{"compound": "calcium acetylide (CaC₂)", "space_group": "P2/m", "method": "DFT-r2SCAN", "ε_∞ (r2SCAN)": 6.41}